Computed values

Formula & Space group & Case & Method & Remark & Result \\
\hline
rhombohedral lanthanum aluminum oxide & R$\bar{3}$c, No. 167 & interstitial K ($\mathrm{K_{i}}$), minimum-energy geometry along the jump path & DFT-PBEsol & rough, as the host's stress is far from linear; a rival form or path lies close; not checked against measurements & lowest principal value of the elastic dipole (positive if it expands the crystal) (charge +1, Fermi level at the valence band top) 24.8 eV; middle principal value of the elastic dipole (positive if it expands the crystal) (charge +1, Fermi level at the valence band top) 28.8 eV; highest principal value of the elastic dipole (positive if it expands the crystal) (charge +1, Fermi level at the valence band top) 40.9 eV \\
hydroxylated anatase TiO$_2$(001) at a terminal OH coverage of 4.7 nm⁻² & - & F atom (bonded to 2 Ti of the surface) of reacted HF (split into F (on Ti) and H (on O)), surface coverage 0.78 nm⁻² & r2SCAN on r2SCAN+rVV10 geometries & the real surface's full reconstruction is left out; other products may be lower & Bader charge of F (ground state) -0.76 e; Bader charge of F (with the core hole, counting its charge) -0.03 e; adsorbate's gain of Bader electrons with the core hole (which overstates the charge transfer) 0.27 \\
the aqueous cleavage of the Si-Si bond of Si(SiH3)2F-SiH3 (a cluster model of silicon) by acid hydrolysis with H3O⁺ & - & 3 further explicit waters, etchant at 1 mol/L, associative path & DLPNO-CCSD(T)/CBS//B3LYP-D4 plus ωB97M-V/SMD solvation & this method missed its lab check; a structure keeps a stray imaginary mode; probably too high, as the hydronium must stay beside the bond & Gibbs energy of the intermediate relative to the separated reactants (adduct, 25 °C) 104.7 kJ/mol \\
bilayer of GaSe-type Ga2SeTe (Se-Ga-Ga-Te from the bottom) on ZrSe2 midway between AbC AccA and AbC BaaB stacking & - & stacking listed bottom to top, anions in uppercase, layers strained to a common in-plane lattice constant & rev-vdW-DF2 & not checked against measurements; rough, as the gap is nearly or fully closed; sensitive to the choice of valence shells & energy relative to AbC AccA stacking 21.22 meV per unit cell; interlayer spacing between the facing atomic planes 3.224 Å \\
divanadium nitride (V$_2$N) & P$\bar{3}$1m, No. 162 & interstitial Cr ($\mathrm{Cr_{i}}$) & RPBE on r2SCAN geometries & not checked against measurements & solution energy (against bulk Cr) 4.39 eV \\
the transition state of the gas-phase protolysis WCl2F4 + HCl → WCl3F3 + HF & - & singlet path & ωB97X-D3(BJ) & - & W-F distance (breaking bond) 2.09 Å; W-F Mayer bond order (breaking bond) 0.57; H-Cl distance (breaking bond) 1.46 Å; H-Cl Mayer bond order (breaking bond) 0.60; W-Cl distance (forming bond) 2.69 Å; W-Cl Mayer bond order (forming bond) 0.55 \\
(101) α-cristobalite SiO$_2$ bearing 4.9 NH$_2$ groups per nm² & - & etch step (*O)SiF3 + HF(g) + HF(g) → *OH + HF(g) + SiF4(g) (HF breaking the last Si-O back bond, with a second HF as the proton's relay; once the site has reacted with 2 HF), lateral cell size: 1.63 nm² & HSE06-D3(BJ)//r2SCAN+rVV10 with a ωB97M-V cluster correction & not checked against measurements; a better way to the gas may need less; the surface is metastable, as it has a lower form & desorption energy of both gaseous products 1.06 eV \\
reaction Hf(N(CH3)2)(Cp)* → Hf(N(CH3)2)* + (Cp)* on Si-terminated HfSi(210) (axes b < c < a) & - & - & rev-vdW-DF2 & the saddle has no imaginary mode on a rigid slab; a much lower path may exist & Hf-C distance in the transition state (breaking bond) 3.52 Å; net Bader charge on the adsorbate in the transition state -0.21 e; zero-point correction to the forward barrier -0.02 eV \\
combined attack of HF and H$_3$O⁺ on an Al(OH)F(H$_2$O)-OAl(OH)$_2$(H$_2$O) cluster representing Al$_2$O$_3$ with Al–O bond rupture in aqueous medium & - & 3 extra explicit H2O, [preassociated etchant] = 1 M, via initial coordination of the entering group to the metal & r2SCAN-D4/SMD//B3LYP-D4 & this method missed its lab check; includes the metal's uptake of water; the metal may hold too few waters; forms with a further bridge, which can be much lower, were left out & Gibbs energy of the first transition state relative to the separated reactants (Al-F forms, 25 °C) -58.0 kJ/mol; Gibbs energy of the second transition state relative to the separated reactants (Al-O breaks, 25 °C) -67.2 kJ/mol; Gibbs energy of the product complex relative to the separated reactants (25 °C) -89.3 kJ/mol \\
gas-phase reaction MoCp2 + SiF(OH)(OSiH3)2 → MoH(OSiF(OSiH3)2)Cp2 & - & second reactant: a molecular model of a silanol beside a fluoride; surface modeled: silica & ωB97M-V//ωB97X-D3(BJ) & not checked against measurements & reaction enthalpy at 298 K -125.1 kJ/mol; Gibbs energy of reaction at 100 °C and 1 bar -38.0 kJ/mol; Gibbs energy of reaction at 200 °C and 1 bar -15.0 kJ/mol; Gibbs energy of reaction at 300 °C and 1 bar 7.8 kJ/mol; Gibbs energy of reaction at 400 °C and 1 bar 30.4 kJ/mol \\
Ga-site vacancy close to the interface of SiO$_2$ on the polar Al$_{0.25}$Ga$_{0.75}$N faces & - & d = 1.2 Å from interface 2 into Al$_{0.25}$Ga$_{0.75}$N, (000$\bar{1}$) N-face of Al$_{0.25}$Ga$_{0.75}$N abutting SiO$_2$, NN: 4 N & HISS & one site in one model; includes a wider rearrangement of the stack; not converged with the cell's size; the same calculation in HSE06 missed its lab check & transition level above valence band of Al0.25Ga0.75N (+2/+1) 2.19 eV \\
(V_O + 2H) defect near the interface of orthorhombic Hf$_{0.5}$Zr$_{0.5}$O$_2$(100) on an amorphous SiO$_2$ layer & - & d = 5.9 Å from interface 1, in the o-Hf$_{0.5}$Zr$_{0.5}$O$_2$ region & hybrid DFT (HSE06) & one site in one model; shallow levels aren't counted; the passivant doesn't stay bonded at the defect; a broken-symmetry spin state & stable charge with the Fermi level at the VBM of orthorhombic Hf0.5Zr0.5O2 4 e; stable charge with the Fermi level at the CBM of orthorhombic Hf0.5Zr0.5O2 -4 e \\
diffusion of Pd along the coincidence interface between Rh(111) and Ti-terminated TiN(111) & - & 16:13 supercell match, relative rotation 13.9°, with the strain (-0.4% and -0.4%) applied to TiN & DFT (r2SCAN) & this method missed its lab check; an idealized interface; metastable, as the host can rebuild around the defect & migration barrier of the pair of substitutional Pd and a vacancy on Rh sites (along [-101]) 1.79 eV; migration barrier of the pair of substitutional Pd and a vacancy on Rh sites (along [1-21]) 1.79 eV \\
NH$_2$/H-terminated AlN(10$\bar{1}$0) (one NH$_2$ on each surface Al, one H on each surface N) & - & band of the bend of NH bonded to three Al (the 3rd highest in wavenumber of 4 such; 2 modes per cell) at the reacting site before the step N-H* + N-Hf(NH2)3* → (N)2Hf(NH2)2* + NH3 (earlier: HfCl4 binds at N-H and loses Cl as HCl, then NH3 replaces the grafted group's Cl with NH2, releasing HCl (three times)), slab model with a cell area of 0.9 nm² & DFT-PBEsol & another conformer than in r2SCAN+rVV10 & harmonic wavenumber (intensity-weighted mean) 884 cm-1 \\
gaseous IrF(CO)2 & - & name: dicarbonylfluoroiridium & binary-encounter-Bethe (BEB) theory on G0W0 levels//ωB97X-D3(BJ) & not checked against measurements & electron-impact ionization rate coefficient (Maxwellian electrons, kT = 2 eV) 2.7e-16 m³/s; electron-impact ionization rate coefficient (Maxwellian electrons, kT = 3 eV) 2.2e-15 m³/s; electron-impact ionization rate coefficient (Maxwellian electrons, kT = 5 eV) 1.4e-14 m³/s; electron-impact ionization rate coefficient (Maxwellian electrons, kT = 10 eV) 7.8e-14 m³/s \\
α-beryllia & - & O vacancy (VO), total magnetic moment 1 μB for q = -1 and 0 μB for q = -2 & HISS + one-dimensional multiphonon theory with HSE06 coupling & one charge is never the lowest (negative U); such values missed their lab check badly, and real capture can be far faster & direct multiphonon capture cross-section at 300 K (electron capture at charge -1) 6.6e-19 cm² \\